Calculated properties

rev-vdW-DF2 run on the reaction Ir(CH2CHCCH2)* → Ir* + CH2CHCCH2* on Ir(211) (remark: the saddle is mainly another motion than the bond's breaking) finished: d(Ir–C) at the transition state for the bond being cleaved = 2.92 Å, magnitude of the imaginary frequency at the transition state in the rigid-slab approximation = 126 cm^-1, net adsorbate charge at the transition state from Bader analysis = -0.26 e, ZPE(TS) − ZPE(reactant state) = -0.04 eV